First-principles data

A nanosheet of trigonal GeSSe in P3m1 (2 layers) was studied in PBE+D3(BJ), where its cleavage energy Ecl equals 0.38 J/m².

Within PET-OMat-S+D3(BJ) (machine-learned potential), a nanosheet of monoclinic ScSbSeTe2 in Cm (1 layer) is found to have a cleavage energy Ecl of 0.41 J/m².

Within PBE+D3(BJ), a nanosheet of hexagonal ordered In0.5Ga0.5S in P6_3mc (2 layers) is found to have a cleavage energy Ecl of 0.31 J/m².

A nanosheet of monoclinic arsenic triselenide in P2_1/c (1 layer) was studied in PBE+D3, where its cleavage energy Ecl equals 0.34 J/m².

Within PBE+D3(BJ), a sheet of SnSSe in C2/m (1 layer) is found to have a cleavage energy Ecl of 0.34 J/m².

A nanosheet of hexagonal boron nitride in P-6m2 (1 layer) was studied in r²SCAN+rVV10, where its cleavage energy Ecl equals 0.35 J/m².

A nanosheet of monoclinic Sn2GeSSe5 in Cm (2 layers) was studied in r²SCAN+D3(BJ), where its cleavage energy Ecl equals 0.32 J/m².

A sheet of Bi2SSeTe in R3m (2 layers) was studied in PBE+D3(BJ), where its cleavage energy Ecl equals 0.41 J/m².

Within PET-OMat-S+D3(BJ) (machine-learned potential), a nanosheet of monoclinic SO6I2 in C2/c (1 layer) is found to have a cleavage energy Ecl of 0.24 J/m².

A nanosheet of monoclinic VHfS4 in P2/m (1 layer) was studied in PBE+D3(BJ), where its cleavage energy Ecl equals 0.50 J/m².

Within PET-OMat-S+D3(BJ) (machine-learned potential), a nanosheet of trigonal HfSSe in P3m1 (1 layer) is found to have a cleavage energy Ecl of 0.40 J/m².

A nanosheet of rhombohedral antimony triiodide (1 layer) was studied in SevenNet-0+D3(BJ) (machine-learned potential), where its cleavage energy Ecl equals 0.20 J/m².